First-principles data

wurtzite gallium(III) nitride (#186), Fe_Ga-Ca_Ga pair, charge 0, spin 2, about Cs symmetry, nucleus: Ga with 4 N at 1.92 to 1.96 Å, 3.25 Å from the atom with the most spin, mean of 2 alike | PBEsol on HSE06 geometries (remark: the sign means little, as η is near 1) | ⁶⁹Ga nuclear quadrupole coupling eQV_zz/h: 13.6 MHz